SevenNet-0 (machine-learned potential) predicts that La$_{2}$Pd$_{2}$GaAs (lanthanum palladium gallium arsenide) (Imm2, No. 44) has a volume of 23.2 Å³ per atom. DFT-LDA gives Sn3Ge2Si (P3m1) a volume of 26.8 Å³ per atom.